HSE06-D3(BJ) on r²SCAN+rVV10 geometries gives one HCl molecule on free-standing monolayer h-BN with a triangular nine-atom hole (six B and three N) whose 9 rim atoms each carry one H (dissociated) (remark: Cl comes free of the sheet; one such state, which may not be the lowest) a theoretical gap between the filled and empty levels at Γ (in a periodic sheet of 96 atoms) of 5.34 eV.